DFT results

| crystal | system | functional | E_vac − E_CBM [eV] |
|---|---|---|---|
| HfO2 | (100)-oriented film, thickness: approx. 7 Å | DFT-HSE06 | 1.57 |